scalar-relativistic MP2 gives an isolated neutral Se–Rb atom pair (lowest electronic state found, relative to the separate atoms) (remark: not checked against measurements) an interaction energy at a separation of 2.4 Å of -1.272 eV.
scalar-relativistic ωB97M-V gives an isolated neutral P–Zn atom pair (lowest electronic state found, relative to the separate atoms) (remark: not checked against measurements) an interaction energy at a separation of 1.1 Å of 41.48 eV, an interaction energy at a separation of 1.2 Å of 27.36 eV, an interaction energy at a separation of 1.3 Å of 17.96 eV, an interaction energy at a separation of 1.4 Å of 11.59 eV, an interaction energy at a separation of 1.5 Å of 7.273 eV and an interaction energy at a separation of 1.6 Å of 4.382 eV.
scalar-relativistic MP2 predicts that an isolated pair of neutral Kr and La atoms (lowest electronic state found, relative to the separate atoms) (remark: not checked against measurements) has an interaction energy at a separation of 3 Å of 0.321 eV, an interaction energy at a separation of 3.25 Å of 0.194 eV and an interaction energy at a separation of 3.5 Å of 0.141 eV.
scalar-relativistic Hartree-Fock gives an isolated pair of neutral Mg and Cu atoms (lowest electronic state found, relative to the separate atoms) (remark: not checked against measurements) an interaction energy at a separation of 0.15 Å of 11621.2 eV, an interaction energy at a separation of 0.2 Å of 6660.6 eV, an interaction energy at a separation of 0.25 Å of 4256.6 eV, an interaction energy at a separation of 0.3 Å of 2783.8 eV, an interaction energy at a separation of 0.35 Å of 1875.6 eV and an interaction energy at a separation of 0.4 Å of 1308.9 eV.
scalar-relativistic MP2 predicts that an isolated neutral O–Re atom pair (lowest electronic state found, relative to the separate atoms) (remark: not checked against measurements; lacks spin-orbit coupling, which matters here) has an interaction energy at a separation of 1.4 Å of -3.023 eV and an interaction energy at a separation of 1.5 Å of -4.954 eV.
scalar-relativistic r2SCAN predicts that an isolated pair of neutral Ca and Os atoms (lowest electronic state found, relative to the separate atoms) (remark: not checked against measurements; lacks spin-orbit coupling, which matters here) has an interaction energy at a separation of 1.6 Å of 5.154 eV, an interaction energy at a separation of 1.8 Å of 0.347 eV, an interaction energy at a separation of 2 Å of -1.257 eV and an interaction energy at a separation of 2.2 Å of -1.809 eV.
scalar-relativistic MP2 predicts that an isolated neutral Xe–Cs atom pair (lowest electronic state found, relative to the separate atoms) (remark: not checked against measurements) has an interaction energy at a separation of 0.9 Å of 549.9 eV, an interaction energy at a separation of 1 Å of 367.8 eV, an interaction energy at a separation of 1.1 Å of 255.3 eV, an interaction energy at a separation of 1.2 Å of 182.4 eV, an interaction energy at a separation of 1.3 Å of 132.8 eV and an interaction energy at a separation of 1.4 Å of 97.81 eV.
scalar-relativistic LDA gives a homonuclear pair of neutral fluorine atoms in isolation (lowest electronic state found, relative to the separate atoms) (remark: not checked against measurements) an interaction energy at a separation of 0.7 Å of 53.62 eV, an interaction energy at a separation of 0.8 Å of 26.07 eV, an interaction energy at a separation of 0.9 Å of 11.42 eV, an interaction energy at a separation of 1 Å of 3.642 eV, an interaction energy at a separation of 1.1 Å of -0.410 eV and an interaction energy at a separation of 1.2 Å of -2.399 eV.
scalar-relativistic PBE0 predicts that an isolated pair of neutral Li and Cs atoms (lowest electronic state found, relative to the separate atoms) (remark: not checked against measurements) has an interaction energy at a separation of 0.35 Å of 963.2 eV, an interaction energy at a separation of 0.4 Å of 700.8 eV, an interaction energy at a separation of 0.45 Å of 525.8 eV, an interaction energy at a separation of 0.5 Å of 402.9 eV, an interaction energy at a separation of 0.6 Å of 244.7 eV and an interaction energy at a separation of 0.7 Å of 153.5 eV.
scalar-relativistic CCSD(T) predicts that an isolated neutral V–Cd atom pair (lowest electronic state found, relative to the separate atoms) (remark: not checked against measurements) has an interaction energy at a separation of 0.3 Å of 7293.3 eV, an interaction energy at a separation of 0.35 Å of 4906.4 eV, an interaction energy at a separation of 0.4 Å of 3430.7 eV, an interaction energy at a separation of 0.45 Å of 2474.0 eV, an interaction energy at a separation of 0.5 Å of 1835.1 eV and an interaction energy at a separation of 0.6 Å of 1026.2 eV.
scalar-relativistic r2SCAN predicts that an isolated neutral Cs–La atom pair (lowest electronic state found, relative to the separate atoms) (remark: not checked against measurements; r2SCAN's free La atom has a configuration that isn't the lowest in CCSD(T)) has an interaction energy at a separation of 1.2 Å of 171.0 eV, an interaction energy at a separation of 1.3 Å of 123.6 eV, an interaction energy at a separation of 1.4 Å of 89.71 eV, an interaction energy at a separation of 1.5 Å of 64.67 eV, an interaction energy at a separation of 1.6 Å of 46.30 eV and an interaction energy at a separation of 1.8 Å of 23.59 eV.
scalar-relativistic MP2 gives an isolated neutral N–Rb atom pair (lowest electronic state found, relative to the separate atoms) (remark: not checked against measurements) an interaction energy at a separation of 1 Å of 43.25 eV, an interaction energy at a separation of 1.1 Å of 25.88 eV, an interaction energy at a separation of 1.2 Å of 15.71 eV, an interaction energy at a separation of 1.3 Å of 9.735 eV, an interaction energy at a separation of 1.4 Å of 6.206 eV and an interaction energy at a separation of 1.5 Å of 4.109 eV.
scalar-relativistic LDA predicts that an isolated neutral Be–Pt atom pair (lowest electronic state found, relative to the separate atoms) (remark: not checked against measurements; lacks spin-orbit coupling, which matters here) has an interaction energy at a separation of 0.7 Å of 162.4 eV, an interaction energy at a separation of 0.8 Å of 96.47 eV, an interaction energy at a separation of 0.9 Å of 57.53 eV, an interaction energy at a separation of 1 Å of 33.46 eV, an interaction energy at a separation of 1.1 Å of 18.53 eV and an interaction energy at a separation of 1.2 Å of 9.253 eV.
scalar-relativistic PBE0 predicts that an isolated neutral S–Hg atom pair (lowest electronic state found, relative to the separate atoms) (remark: not checked against measurements) has an interaction energy at a separation of 1.3 Å of 36.77 eV, an interaction energy at a separation of 1.4 Å of 23.37 eV, an interaction energy at a separation of 1.5 Å of 14.51 eV, an interaction energy at a separation of 1.6 Å of 8.670 eV, an interaction energy at a separation of 1.8 Å of 2.458 eV and an interaction energy at a separation of 2 Å of 0.141 eV.
scalar-relativistic LDA gives an isolated neutral Ar–Y atom pair (lowest electronic state found, relative to the separate atoms) (remark: not checked against measurements) an interaction energy at a separation of 2 Å of 2.967 eV, an interaction energy at a separation of 2.2 Å of 1.231 eV, an interaction energy at a separation of 2.4 Å of 0.474 eV, an interaction energy at a separation of 2.6 Å of 0.164 eV, an interaction energy at a separation of 2.8 Å of 0.039 eV and an interaction energy at a separation of 3 Å of -0.014 eV.
scalar-relativistic PBE0 gives an isolated neutral Mo–La atom pair (lowest electronic state found, relative to the separate atoms) (remark: not checked against measurements) an interaction energy at a separation of 1.4 Å of 39.40 eV, an interaction energy at a separation of 1.5 Å of 23.05 eV, an interaction energy at a separation of 1.6 Å of 12.60 eV, an interaction energy at a separation of 1.8 Å of 2.063 eV, an interaction energy at a separation of 2 Å of -1.642 eV and an interaction energy at a separation of 2.2 Å of -2.468 eV.
scalar-relativistic r2SCAN gives an isolated neutral Cu–Pd atom pair (lowest electronic state found, relative to the separate atoms) (remark: not checked against measurements) an interaction energy at a separation of 0.3 Å of 8415.4 eV, an interaction energy at a separation of 0.35 Å of 5652.2 eV, an interaction energy at a separation of 0.4 Å of 3917.1 eV, an interaction energy at a separation of 0.45 Å of 2815.3 eV, an interaction energy at a separation of 0.5 Å of 2051.5 eV and an interaction energy at a separation of 0.6 Å of 1066.7 eV.
scalar-relativistic r2SCAN gives an isolated pair of neutral Kr and W atoms (lowest electronic state found, relative to the separate atoms) (remark: not checked against measurements; lacks spin-orbit coupling, which matters here) an interaction energy at a separation of 3 Å of 0.096 eV and an interaction energy at a separation of 3.25 Å of 0.019 eV.
scalar-relativistic ωB97M-V predicts that an isolated neutral Mg–Nb atom pair (lowest electronic state found, relative to the separate atoms) (remark: not checked against measurements) has an interaction energy at a separation of 1.1 Å of 66.19 eV, an interaction energy at a separation of 1.2 Å of 44.50 eV, an interaction energy at a separation of 1.3 Å of 29.96 eV, an interaction energy at a separation of 1.4 Å of 20.35 eV, an interaction energy at a separation of 1.5 Å of 14.03 eV and an interaction energy at a separation of 1.6 Å of 9.930 eV.
scalar-relativistic LDA predicts that an isolated neutral Ge–Os atom pair (lowest electronic state found, relative to the separate atoms) (remark: not checked against measurements) has an interaction energy at a separation of 0.8 Å of 477.5 eV and an interaction energy at a separation of 0.9 Å of 288.3 eV.
scalar-relativistic PBE0 gives an isolated neutral Be–Re atom pair (lowest electronic state found, relative to the separate atoms) (remark: not checked against measurements) an interaction energy at a separation of 0.15 Å of 8811.1 eV, an interaction energy at a separation of 0.2 Å of 4854.2 eV, an interaction energy at a separation of 0.25 Å of 2951.3 eV, an interaction energy at a separation of 0.3 Å of 1928.7 eV, an interaction energy at a separation of 0.35 Å of 1315.2 eV and an interaction energy at a separation of 0.4 Å of 919.6 eV.
scalar-relativistic Hartree-Fock predicts that an isolated pair of neutral V and Y atoms (lowest electronic state found, relative to the separate atoms) (remark: not checked against measurements) has an interaction energy at a separation of 0.6 Å of 876.8 eV, an interaction energy at a separation of 0.7 Å of 525.2 eV, an interaction energy at a separation of 0.8 Å of 316.3 eV, an interaction energy at a separation of 0.9 Å of 194.0 eV, an interaction energy at a separation of 1 Å of 124.0 eV and an interaction energy at a separation of 1.1 Å of 80.32 eV.
scalar-relativistic Hartree-Fock gives an isolated neutral Li–Hg atom pair (lowest electronic state found, relative to the separate atoms) (remark: not checked against measurements) an interaction energy at a separation of 0.4 Å of 766.4 eV, an interaction energy at a separation of 0.45 Å of 552.5 eV, an interaction energy at a separation of 0.5 Å of 407.5 eV, an interaction energy at a separation of 0.6 Å of 235.7 eV, an interaction energy at a separation of 0.7 Å of 145.2 eV and an interaction energy at a separation of 0.8 Å of 92.90 eV.
scalar-relativistic LDA predicts that an isolated neutral Ba–Ir atom pair (lowest electronic state found, relative to the separate atoms) (remark: not checked against measurements; lacks spin-orbit coupling, which matters here) has an interaction energy at a separation of 1.2 Å of 123.1 eV, an interaction energy at a separation of 1.3 Å of 75.03 eV, an interaction energy at a separation of 1.4 Å of 44.63 eV, an interaction energy at a separation of 1.5 Å of 25.25 eV, an interaction energy at a separation of 1.6 Å of 12.87 eV and an interaction energy at a separation of 1.8 Å of 0.196 eV.
scalar-relativistic CCSD(T) predicts that an isolated neutral Mn–Te atom pair (lowest electronic state found, relative to the separate atoms) (remark: not checked against measurements; less sure, as one determinant describes the pair poorly) has an interaction energy at a separation of 1.4 Å of 31.09 eV.
scalar-relativistic CCSD(T) predicts that an isolated neutral Cr–Kr atom pair (lowest electronic state found, relative to the separate atoms) (remark: not checked against measurements) has an interaction energy at a separation of 3 Å of 0.091 eV.
scalar-relativistic Hartree-Fock predicts that an isolated neutral Y–Hf atom pair (lowest electronic state found, relative to the separate atoms) (remark: not checked against measurements; lacks spin-orbit coupling, which matters here) has an interaction energy at a separation of 1.8 Å of 8.908 eV, an interaction energy at a separation of 2 Å of 4.041 eV, an interaction energy at a separation of 2.2 Å of 1.873 eV and an interaction energy at a separation of 2.4 Å of 0.522 eV.
scalar-relativistic PBE0 predicts that an isolated neutral Al–Ti atom pair (lowest electronic state found, relative to the separate atoms) (remark: not checked against measurements) has an interaction energy at a separation of 0.15 Å of 10029.3 eV, an interaction energy at a separation of 0.2 Å of 5735.6 eV, an interaction energy at a separation of 0.25 Å of 3615.2 eV, an interaction energy at a separation of 0.3 Å of 2469.7 eV, an interaction energy at a separation of 0.35 Å of 1729.0 eV and an interaction energy at a separation of 0.4 Å of 1209.3 eV.
scalar-relativistic Hartree-Fock predicts that an isolated neutral Ba–Re atom pair (lowest electronic state found, relative to the separate atoms) (remark: not checked against measurements; lacks spin-orbit coupling, which matters here) has an interaction energy at a separation of 2 Å of 6.298 eV, an interaction energy at a separation of 2.2 Å of 3.712 eV and an interaction energy at a separation of 2.4 Å of 2.497 eV.
scalar-relativistic Hartree-Fock predicts that an isolated neutral B–Au atom pair (lowest electronic state found, relative to the separate atoms) (remark: not checked against measurements) has an interaction energy at a separation of 1.1 Å of 26.32 eV, an interaction energy at a separation of 1.2 Å of 15.57 eV, an interaction energy at a separation of 1.3 Å of 8.920 eV, an interaction energy at a separation of 1.4 Å of 4.765 eV, an interaction energy at a separation of 1.5 Å of 2.175 eV and an interaction energy at a separation of 1.6 Å of 0.581 eV.
scalar-relativistic Hartree-Fock gives an isolated neutral Mo–Lu atom pair (lowest electronic state found, relative to the separate atoms) (remark: not checked against measurements) an interaction energy at a separation of 0.8 Å of 589.9 eV, an interaction energy at a separation of 0.9 Å of 354.3 eV, an interaction energy at a separation of 1 Å of 215.5 eV, an interaction energy at a separation of 1.1 Å of 134.1 eV, an interaction energy at a separation of 1.2 Å of 85.49 eV and an interaction energy at a separation of 1.3 Å of 55.54 eV.
scalar-relativistic PBE0 gives an isolated pair of neutral Mn and W atoms (lowest electronic state found, relative to the separate atoms) (remark: not checked against measurements) an interaction energy at a separation of 0.3 Å of 10172.6 eV, an interaction energy at a separation of 0.35 Å of 6756.2 eV, an interaction energy at a separation of 0.4 Å of 4576.9 eV, an interaction energy at a separation of 0.45 Å of 3181.5 eV, an interaction energy at a separation of 0.5 Å of 2273.8 eV and an interaction energy at a separation of 0.6 Å of 1227.1 eV.